With r2SCAN+rVV10, we obtain for Cs4Ag2SbP in Amm2 a bulk-to-shear modulus ratio of 2.95, a P-wave velocity VP of 2.35 km/s, a transverse sound velocity of 1.14 km/s, a mean acoustic wave velocity of 1.28 km/s, a ΘD of 114 K and a minimum lattice contribution to the thermal conductivity of 0.23 W/(m·K). With r²SCAN, we obtain for Co5Al in Cmmm (remark: metallic, and in good metals electrons carry most of the heat) an electronic thermal conductivity at room temperature from the Wiedemann–Franz law (PBEsol) of 73 W/(m·K), a bulk-to-shear modulus ratio of 2.38, a P-wave velocity VP of 6.07 km/s, a transverse sound velocity of 3.15 km/s, a mean acoustic wave velocity of 3.52 km/s, a ΘD of 468 K and a minimum lattice contribution to the thermal conductivity of 1.4 W/(m·K). Calculations on TlTe2O6 in Fd-3m with r²SCAN yield a Tl 6s electron count per atom (filled states) of 2.0, a band center ε_6s − EF of occupied Tl states of -5.33 eV, a Tl 6p electron count per atom (filled states) of 0.4, a band center ε_6p − EF of occupied Tl states of -4.97 eV, a Te 5s electron count per atom (filled states) of 0.9 and a band center ε_5s − EF of occupied Te states of -11.03 eV. With r2SCAN+rVV10, we obtain for ordered Hg0.75Cd0.25Te in P-43m an average Hg Bader charge of 0.17 e, an average Cd Bader charge of 0.59 e and an average Te Bader charge of -0.28 e. With r²SCAN, we obtain for ScNb2 in I4/mmm a D(EF) of 1.03 per eV per atom. With r2SCAN+U shifted to the HSE06 gap, we obtain for MgVF6 in C2/m a n (λ = 589 nm, E at 48° to a) of 1.53, a refractive index for 589 nm light polarised parallel to the b-axis of 1.55 and an index of refraction at 589 nm for light polarized 13° from the c-axis of 1.55. With r²SCAN, we obtain for V4Al2CN in P-3m1 a λ at the reflectance dip of 650 nm and a dip reflectivity R_dip of 39 %. Calculations on BaLa2Te4 in Cmcm with r2SCAN+rVV10 yield an electron effective mass m* of 0.55 m_e.